Ir<sub>2</sub>Li<sub>7</sub> in P-3m1 | r2SCAN meta-GGA | magnetic moment per atom 0.00 Bohr magnetons per atom
Sc2(CN2)3 in C2/m | r2SCAN meta-GGA | magnetic moment per atom 0.00 Bohr magnetons per atom
K<sub>2</sub>LiO<sub>4</sub>V in C2/m | r2SCAN meta-GGA | magnetic moment per atom 0.00 Bohr magnetons per atom
Br<sub>2</sub>H<sub>6</sub>N<sub>2</sub>Ni in Cm | r2SCAN+rVV10 | magnetic moment per atom 0.00 Bohr magnetons per atom